Computed values

cubic Rb<sub>2</sub>ZnNiF<sub>6</sub> [Fm-3m, no. 225] | r²SCAN+U shifted to the HSE06 gap | long-wavelength refractive index 1.53 | electronic part of the relative permittivity (ε<sub>el</sub>) 2.35 | index of refraction n for 589 nm light 1.54 | ν<sub>d</sub> 84 | photon energy hν at the 1 per micron onset of direct absorption 6.49 eV | calculated optical absorption onset relative to E<sub>g</sub> 0.45 eV
cubic ZrCoIrSn [F-43m, no. 216], 193Ir Mössbauer effect | r2SCAN | Ir isomer shift δ (vs. Ir metal) 0.22 mm/s | Ir quadrupole splitting 0.00 mm/s
K3WBr2Cl6 [C2/m] | r²SCAN+U+rVV10 | energy above the ground-state hull 104 meV/atom | density ρ 2.99 g/cm3
tetragonal CaRh<sub>4</sub>B<sub>4</sub> [P4<sub>2</sub>/n, no. 86] | r2SCAN | unscreened Drude plasma energy 3.14 eV | unscreened plasma energy (minimum over polarisation directions) 1.91 eV | lowest plasmon frequency 20.21 eV | solar absorptance of an opaque sample 50 % | fraction of daylight transmitted by a 10-nm-thick film 23 % | width of the hyperbolic frequency range 0.09 eV
trigonal PdPtAu [P3m1, no. 156] | r2SCAN | absorption cross section per particle volume (C<sub>abs</sub>/V) for a small sphere immersed in water, 400 to 700 nm 17 μm²/μm³ | absorption cross section per particle volume (C<sub>abs</sub>/V) for a small sphere immersed in water, 700 to 1350 nm 3.1 μm²/μm³
tetragonal Ti<sub>5</sub>VRu<sub>4</sub> [P4/mmm, no. 123] | r2SCAN | ω<sub>p</sub> 3.27 eV | r.m.s. Fermi speed 3.49 ×10⁵ m/s | product of resistivity and mean free path 21.0 ×10⁻¹⁶ Ω m² | lowest Drude plasma frequency 2.84 eV | largest principal plasma frequency 3.47 eV | resistivity–mean free path product along the best axis 18.2 ×10⁻¹⁶ Ω m²
tetragonal CeBiNpN<sub>2</sub> [I4mm, no. 107] | r2SCAN | nearest-neighbour Np–N distance 2.22 Å | nearest-neighbour Ce–N distance 2.29 Å | nearest-neighbour Ce–Bi distance 3.62 Å
orthorhombic AgIn<sub>3</sub>Sn<sub>2</sub> [Cmmm, no. 65] | r2SCAN | unscreened Drude plasma energy 7.69 eV | unscreened plasma energy (minimum over polarisation directions) 5.75 eV | lowest plasmon frequency 11.51 eV | −Re(ε)/Im(ε) at a wavelength of 633 nm 1.7 | solar absorptance of an opaque sample 14 % | fraction of daylight transmitted by a 10-nm-thick film 13 %
BiMnSbO6 [P-31c] | r²SCAN+U | average Bader volume of Bi 17.7 Å^3 | average Bader volume of Mn 6.7 Å^3 | average Bader volume of Sb 9.0 Å^3 | average Bader volume of O 13.4 Å^3
TeSe [P212121] | r²SCAN+rVV10 | C11 23.4 GPa | C12 2.9 GPa | C13 6.8 GPa | C22 13.3 GPa | C23 9.7 GPa | C33 21.4 GPa
SrRh2Si2 [I4/mmm] | r2SCAN | nearest-neighbour Rh–Si distance 2.38 Å | nearest-neighbour Sr–Si distance 3.25 Å
tetragonal ScPd<sub>4</sub>CuGa<sub>2</sub> [P4/mmm, no. 123] | r2SCAN | average Bader volume of Sc 9.6 Å^3 | average Bader volume of Pd 17.7 Å^3 | average Bader volume of Cu 11.5 Å^3 | average Bader volume of Ga 13.1 Å^3